Relaxed structures from a DFT study of the reaction H2* → 2 H* on Al-terminated Al3Ti(110) precovered with 8.6 CH3 per nm²

They can include metastable forms and reference structures, such as a clean host or a free molecule. Learned potentials proposed many of the starting structures, and made any amorphous part.

A slab (Al66C12H36Ti18), relaxed in rev-vdW-DF2 with the first 48 atoms held:
132
Lattice="10.842 0 0 -2.7105 12.9145 0 0 0 25" pbc="T T F"
Al 1.355 2.152 6
Al 4.066 2.152 6
Al 6.776 2.152 6
Al 9.487 2.152 6
Al -1.355 6.457 6
Al 1.355 6.457 6
Al 4.066 6.457 6
Al 6.776 6.457 6
Al -1.355 10.762 6
Al 1.355 10.762 6
Al 4.066 10.762 6
Al 6.776 10.762 6
Al 0 0 7.355
Ti 2.711 0 7.355
Al 5.421 0 7.355
Ti 8.132 0 7.355
Ti 0 4.305 7.355
Al 2.71 4.305 7.355
Ti 5.421 4.305 7.355
Al 8.132 4.305 7.355
Al 0 8.61 7.355
Ti 2.711 8.61 7.355
Al 5.421 8.61 7.355
Ti 8.131 8.61 7.355
Al 1.355 2.152 8.71
Al 4.066 2.152 8.71
Al 6.776 2.152 8.71
Al 9.487 2.152 8.71
Al -1.355 6.457 8.71
Al 1.355 6.457 8.71
Al 4.066 6.457 8.71
Al 6.776 6.457 8.71
Al -1.355 10.762 8.71
Al 1.355 10.762 8.71
Al 4.066 10.762 8.71
Al 6.776 10.762 8.71
Ti 0 0 10.066
Al 2.711 0 10.066
Ti 5.421 0 10.066
Al 8.132 0 10.066
Al 0 4.305 10.066
Ti 2.71 4.305 10.066
Al 5.421 4.305 10.066
Ti 8.132 4.305 10.066
Ti 0 8.61 10.066
Al 2.711 8.61 10.066
Ti 5.421 8.61 10.066
Al 8.131 8.61 10.066
Al 1.387 6.498 11.347
Al 4.06 10.78 11.337
Al 4.079 2.145 11.403
Al 1.34 2.175 11.379
Al 6.77 6.45 11.428
Al -1.319 6.46 11.435
Al 6.752 10.727 11.433
Al -1.373 10.769 11.428
Al 1.34 10.764 11.403
Al 6.79 2.133 11.51
Al 9.495 2.106 11.485
Al 4.064 6.48 11.551
Ti 2.67 0.009 12.736
Ti 5.442 4.274 12.699
Ti 8.143 8.575 12.726
Ti 2.701 8.671 12.736
Al 2.598 12.867 12.734
Ti 0.098 4.295 12.842
Al 2.765 4.27 12.784
Al 5.449 8.626 12.828
Ti 5.349 12.835 12.764
Al 8.245 4.353 12.892
Al -0.013 8.669 12.919
Al 8.064 12.825 12.939
Al 1.515 6.447 13.897
Al 4.061 10.728 13.93
Al 1.358 2.059 14.013
Al 4.162 2.017 14.173
Al 9.362 2.026 14.199
Al 6.659 6.434 14.182
Al -1.264 6.509 14.239
Al 6.805 10.553 14.241
Al 1.353 10.745 14.228
Al -1.368 10.763 14.241
Al 6.719 3.18 14.712
H 7.513 0.41 14.767
H 2.954 8.582 14.81
Al 4.403 4.876 14.956
H 0.234 4.313 15.127
C 2.624 7.549 15.139
C 4.236 12.406 15.1
C 0.968 3.502 15.388
H 3.238 12.768 15.381
H 3.549 7.11 15.535
H 1.892 4.006 15.683
H 1.967 7.776 15.996
H 4.759 12.095 16.015
C 9.664 1.445 16.119
C 3.939 1.555 16.135
C 6.578 6.873 16.15
H 3.578 0.517 16.158
H 10.632 0.932 16.219
C -0.976 6.595 16.237
C 6.346 10.3 16.19
C 1.702 10.614 16.223
C -1.438 11.188 16.217
H 0.535 3.021 16.273
H 5.353 9.843 16.344
H 8.884 0.729 16.41
H 5.635 7.371 16.42
H 7.39 7.574 16.379
H 2.716 10.246 16.449
H 0.053 6.332 16.527
H -2.372 11.702 16.473
H -0.606 11.847 16.496
H 3.167 2.173 16.616
H -1.183 7.611 16.612
H 7.087 9.616 16.625
H 4.852 1.616 16.746
C 7.024 3.151 16.677
H 0.989 9.897 16.66
H 1.574 11.57 16.75
H 9.634 2.273 16.84
H 9.192 5.898 16.76
H 6.704 5.99 16.794
H -1.375 10.271 16.825
H 6.385 11.236 16.766
H 7.921 3.739 16.925
C 3.849 4.995 16.864
H 2.818 5.357 16.991
H 7.162 2.139 17.081
H 6.165 3.605 17.195
H 3.92 4.015 17.356
H 4.508 5.688 17.407
